* (010) Ca5MoN5 surface in #57, top layer N, then N and 2 Ca: r²SCAN γ_surf 0.9 J/m²
* (110) elpasolite Cl6Cs2LiLu surface, top layer a half layer of Cl, then Cs2LiLuCl2, from the bulk band edges: r²SCAN+rVV10 conduction band minimum below the vacuum level 2.1 eV
* (100) AgAs2Sm surface in #129, top layer AgAs2Sm, then AgAs2Sm: r²SCAN direction-averaged surface stress (tensile positive) 0.5 N/m
* CdCu2GeS3Se in #8, Al_Ge: r²SCAN with HSE06 band edges E(-/0) - E_VBM 0.07 eV, E_CBM - E(-/0) 1.34 eV
* ordered MgSn0.5Ge0.5N2 in #31, Al_Ge, in equilibrium with the phases into which the crystal would decompose: r²SCAN with HSE06 band edges (remark: further charges may be stable) E_f(q = 0, E_F = E_VBM) 1.43 eV, E_f(q = -1, E_F = E_VBM) 2.34 eV
* In2S3 (indium sulfide) in #12: r²SCAN+rVV10 computed bandgap in the monolayer limit 1.60 eV, computed minimum vertical band gap of the free-standing layer 1.88 eV
* Suzuki phase CdCl8Na6, S_Cl, site 24e at 0.24 0 0: r²SCAN with HSE06 band edges ZPL energy for electron capture by the 0 charge state 3.06 eV, structural relaxation energy after a defect of charge 0 captures an electron 1.14 eV, mean phonon energy of the q → q − 1 electron-capture transition with q = 0 23 meV, lower-bound Huang-Rhys factor for capture of an electron by the defect with charge 0 48.8, classical nonradiative multiphonon (NMP) barrier for electron capture in charge state 0 0.81 eV, luminescence band maximum for radiative capture of an electron by the defect with charge 0 1.92 eV
* (001) F4KSm surface in #62, top layer K, then F: r²SCAN outward relaxation of surface K atoms relative to the slab center -0.15 Å
* Sc2S3 (scandium(III) sulfide) in #2, F_S, site 2i at 0.35 0.22 0.38: r²SCAN with HSE06 band edges E(0/+) - E_VBM 2.19 eV, E_CBM - E(0/+) 0.04 eV
* (011) C6H12N2O6P2Zn2 surface in #14, top layer a half layer of C, then ONH3, from the bulk band edges: r²SCAN+rVV10 valence band maximum below the vacuum level 5.7 eV
* r-BS in R-3m, neutral B vacancy, B-rich: r²SCAN+rVV10 unrelaxed E_form 3.22 eV
* xilingolite (Bi2Pb3S6), (001) face, top layer S, then Pb, from the bulk band edges: r²SCAN+rVV10 valence band maximum below the vacuum level 5.2 eV
* (10-1) InPS2Se2 surface in #5, top layer a half layer of Se, then S, from the bulk band edges: r²SCAN+rVV10 conduction band minimum below the vacuum level 4.2 eV
* (111) CuGaIrNi surface in #216, top layer Ni, then Cu: r²SCAN WF 4.9 eV
* GePdS3 in #12, Ge_S, site 4i at 0.42 0 0.71: HSE (remark: further charges may be stable) E(0/2+) - E_VBM 0.58 eV, E_CBM - E(0/2+) 1.65 eV, E(-/0) - E_VBM 1.61 eV, E_CBM - E(-/0) 0.62 eV, E(2-/-) - E_VBM 1.91 eV, E_CBM - E(2-/-) 0.31 eV
* Pr3UO6Cl3 in P63/m, neutral Cl vacancy, Cl-rich: r²SCAN unrelaxed E_form 3.45 eV, change in total magnetization ΔM (4f moments not counted) 1 μB